Simulation summary

With ωB97X-V, we obtain for the transition state of the gas-phase ligand exchange RuCl4 + SiH3N(CH3)2 → Ru(N(CH3)2)Cl3 + SiH3Cl (singlet path) a Ru-Cl distance (breaking bond) of 2.42 Å, a Ru-Cl Mayer bond order (breaking bond) of 0.60, a Si-N distance (breaking bond) of 2.00 Å, a Si-N Mayer bond order (breaking bond) of 0.61, a Ru-N distance (forming bond) of 1.99 Å and a Ru-N Mayer bond order (forming bond) of 0.75.